| Formula | Space group | System | Functional | Remark | Result |
|---|---|---|---|---|---|
| Be2Cr | P63/mmc | -2.4% (10-10) biaxial strain, out-of-plane dimension fixed | DFT (PBE) | doubtful | ⟨dNN⟩ 2.162 angstrom; d_min(Cr–first shell) 2.412 angstrom; maximum first-shell Cr–neighbour separation r_max 2.595 angstrom |
| NbO6Sr2Ti | P4/mmm | +2.4% (110) biaxial strain, out-of-plane dimension fixed | DFT (PBEsol) | - | ⟨dNN⟩ 2.167 angstrom; d_min(Ti–first shell) 1.969 angstrom; maximum first-shell Ti–neighbour separation r_max 2.033 angstrom |
| Cu2La | P6/mmm | -1.5% (11-20) biaxial strain, out-of-plane dimension fixed | DFT (PBEsol) | - | ⟨dNN⟩ 2.645 angstrom; d_min(La–first shell) 3.048 angstrom; maximum first-shell La–neighbour separation r_max 3.077 angstrom |
| CoRu4 | R-3m | +2.4% (0001) biaxial strain, out-of-plane dimension fixed | DFT (PBE) | - | ⟨dNN⟩ 2.656 angstrom; d_min(Ru–first shell) 2.631 angstrom; maximum first-shell Ru–neighbour separation r_max 2.738 angstrom |
| Ge4Si | C2/m | +1.6% (100) biaxial strain, out-of-plane dimension fixed | DFT (PBE) | - | ⟨dNN⟩ 2.466 angstrom; d_min(Si–first shell) 2.390 angstrom; maximum first-shell Si–neighbour separation r_max 2.477 angstrom |
| FeMn2Ni3 | Pmmm | +2.25% shear deformation between [010] and [100] | DFT (PBEsol) | - | ⟨dNN⟩ 2.464 angstrom; d_min(Fe–first shell) 2.450 angstrom; maximum first-shell Fe–neighbour separation r_max 2.628 angstrom |
| lead(II) zirconate (PbZrO3) | Pm-3m | using the PbTiO3 cell parameters | r2SCAN meta-GGA | - | ⟨dNN⟩ 2.133 angstrom; mean bond length between the Zr site and its 6 nearest neighbours 1.970 angstrom |
| Ru2Si | Pnma | +2% (100) biaxial strain, out-of-plane dimension fixed | r2SCAN meta-GGA | - | ⟨dNN⟩ 2.480 angstrom; d_min(Ru–first shell) 2.479 angstrom; maximum first-shell Ru–neighbour separation r_max 2.934 angstrom |
| GeMoSi3Ta | Amm2 | +1.5% (001) biaxial strain, out-of-plane dimension fixed | DFT (PBEsol) | - | ⟨dNN⟩ 2.661 angstrom; d_min(Mo–first shell) 2.679 angstrom; maximum first-shell Mo–neighbour separation r_max 2.694 angstrom |
| Co6NbTa | P4/mmm | +4.5% [001] uniaxial strain, lateral dimensions fixed | DFT (PBEsol) | - | ⟨dNN⟩ 2.535 angstrom; d_min(Nb–first shell) 2.535 angstrom; maximum first-shell Nb–neighbour separation r_max 2.592 angstrom |
| HfGeO4 | P-421m | +2.4% biaxial strain in the (001) plane, other dimensions held | DFT (PBEsol) | - | ⟨dNN⟩ 1.949 angstrom; d_min(Hf–first shell) 2.059 angstrom; maximum first-shell Hf–neighbour separation r_max 2.106 angstrom |
| AsGa2Rh5 | Pbam | +1.5% (100) biaxial strain, out-of-plane dimension fixed | DFT (PBEsol) | - | ⟨dNN⟩ 2.477 angstrom; d_min(Ga–first shell) 2.483 angstrom; maximum first-shell Ga–neighbour separation r_max 2.978 angstrom |
| cadmium monosulfide (CdS) | P63mc | using the CdSe cell parameters | DFT (PBE) | - | ⟨dNN⟩ 2.683 angstrom; mean bond length between the S site and its 4 nearest neighbours 2.686 angstrom |
| DyTaO4 | P2/c | -3% uniaxial strain along [010], other dimensions held | DFT (PBEsol) | not the ground state | ⟨dNN⟩ 1.975 angstrom; d_min(Ta–first shell) 1.872 angstrom; maximum first-shell Ta–neighbour separation r_max 2.190 angstrom |
| TlAg2AsO4 | I-42m | on the lattice of KAg2AsO4 | DFT (PBE) | - | ⟨dNN⟩ 2.050 angstrom; mean bond length between the Tl site and its 8 nearest neighbours 2.979 angstrom |
| AsGa3P2 | I-4m2 | using the In3P2As cell parameters | DFT (PBEsol) | - | ⟨dNN⟩ 2.566 angstrom; mean bond length between the Ga site and its 4 nearest neighbours 2.576 angstrom |